DFT results

According to PBEsol, the (100) facet of CeRuPO (space group P4/nmm) (6.0 Å thick layer) has an average nearest-neighbor distance of 2.254 Å, a slab thickness between the outermost nuclei of 4.037 Å and a minimum nearest-neighbour distance of 2.219 Å.
At the PBEsol level, the (11-20) facet of CuPt-type GaAs0.5Sb0.5 (8.3 Å thick layer) shows an average nearest-neighbor distance of 2.493 Å, a slab thickness between the outermost nuclei of 7.196 Å and a minimum nearest-neighbour distance of 2.436 Å.
According to PBEsol, the (11-20) surface of Cd2SSe (space group R3m) (4.2 Å film) has an average nearest-neighbor distance of 2.484 Å, a slab thickness between the outermost nuclei of 2.717 Å and a minimum nearest-neighbour distance of 2.450 Å.
At the PBE level, the (110) facet of Rh2CdPb3 (space group Fmm2) (5.0 Å thick layer) shows an average nearest-neighbor distance of 2.697 Å, a slab thickness between the outermost nuclei of 5.466 Å and a minimum nearest-neighbour distance of 2.650 Å.
According to PBEsol, the (11-20) surface of Ge3SSeTe (space group P3m1) (7.9 Å film) has an average nearest-neighbor distance of 2.538 Å, a slab thickness between the outermost nuclei of 6.383 Å and a minimum nearest-neighbour distance of 2.402 Å.
At the PBEsol level, a (100) slab of Ag3Sn (thickness of about 7 Å, with substitution of the outermost Ag by Au) shows an average nearest-neighbor distance of 2.890 Å, a z_max − z_min of the atomic positions of 5.160 Å and a nearest-neighbor distance between a substituted site and the rest of the film of 2.895 Å.
According to PBE, the (010) facet of RuCo5Ni (space group Cm) (3.8 Å thick layer) has an average nearest-neighbor distance of 2.351 Å, a slab thickness between the outermost nuclei of 2.388 Å and a minimum nearest-neighbour distance of 2.270 Å.
At the PBEsol level, the (11-20) surface of Pb5SeTe4 (space group R-3m) (9.0 Å film) shows an average nearest-neighbor distance of 2.988 Å, a slab thickness between the outermost nuclei of 7.172 Å and a minimum nearest-neighbour distance of 2.857 Å.
At the r²SCAN level, the (11-20) facet of InAlPSb (space group R3m) (8.5 Å thick layer) shows an average nearest-neighbor distance of 2.467 Å, a slab thickness between the outermost nuclei of 7.222 Å and a minimum nearest-neighbour distance of 2.308 Å.
At the PBEsol level, the (001) surface of Ta2NbGe4Si2 (space group C222) (20.0 Å film) shows an average nearest-neighbor distance of 2.611 Å, a slab thickness between the outermost nuclei of 18.14 Å and a minimum nearest-neighbour distance of 2.521 Å.
At the PBEsol level, the (10-10) facet of MoIr (space group R-3m) (4.7 Å thick layer) shows an average nearest-neighbor distance of 2.519 Å, a slab thickness between the outermost nuclei of 3.255 Å and a minimum nearest-neighbour distance of 2.441 Å.
At the PBEsol level, the (110) facet of zincblende aluminum phosphide (3.9 Å thick layer) shows an average nearest-neighbor distance of 2.292 Å, a slab thickness between the outermost nuclei of 2.305 Å and a minimum nearest-neighbour distance of 2.292 Å.